Formula & Space group & Theory & Mean Bader charge on strontium atoms [e] & Mean Bader charge on bismuth atoms [e] & Mean Bader charge on phosphorus atoms [e] & Mean Bader charge on iodine atoms [e] \\
\hline
Sr4BiPI2 & P2/m & r2SCAN+rVV10 & 1.44 & -1.94 & -2.07 & -0.87 \\